Computed values

According to PBEsol+D3(BJ), CdMg₃S₄ (Pmm2, no. 25) has a calculated bandgap of 2.59 eV. According to mBJ, Al₂NP (Pmn2₁, no. 31) has a calculated bandgap of 1.12 eV. According to HSE06 hybrid DFT, CaLaRu₂Sn₂ (P4mm, no. 99) (+1.5% biaxial strain in the (001) plane) has a calculated bandgap of 0.00 eV. At the evGW0@r2SCAN level, ilmenite CdSnO₃ (+0.75% uniaxial strain along [11-20]) shows a calculated bandgap of 2.65 eV. Experiment gives unstrained CdSnO3 (ilmenite, R-3) a band gap of 3.07 eV.